Computed values

formula; system; functional; ZPE correction to Ea (adsorbed state → TS) [eV]; zero-point correction to the barrier measured from the separated reactants [eV]; zero-point contribution to the adsorption energy of the reactant [eV]; ZPE correction to the reaction energy (separated reactants → separated products) [eV]
H-Ge(111) surface with each top Ge atom singly terminated; etch step (*Ge)GeBr3 + HCl(g) → *GeH + GeBr3Cl(g) (HCl breaking the last Ge-Ge back bond), 1.25 nm² cell; r2SCAN+rVV10; -0.08; -0.05; 0.03; 0.04